Computed values

Crystal; Space group; Theory; Result
Hf₂Zr₅InC₆Bi; P3m1; r2SCAN; calculated E_gap 0.00 eV
SrAlBO₄; I4̄; HSEsol; "calculated direct band gap 6.38 eV; calculated SOC-corrected band gap 6.37 eV; mass density 3.64 g/cc; energy relative to competing phases 42 meV/atom"
Ca4Ni13; R-3m; r2SCAN; E_f -0.04 eV per atom
K₂AgSb; Cmcm; r²SCAN+rVV10; "mass density 3.83 g/cc; energy relative to competing phases -25 meV/atom; cohesion energy 2.43 eV per atom"